diamond cubic Si, Fe at an interstitial site complexed with In on a lattice site, charge +1, spin 2, about Cs symmetry, nucleus: Si with 4 Si at 2.35 to 2.40 Å and 1 Fe at 2.74 Å, 2.74 Å from the atom with the most spin, mean of 2 alike; PBEsol on HSE06 geometries (remark: another electronic state than HSE06's; not a gapped ground state in this method); Voronoi atomic spin population ρ: 0.028 electrons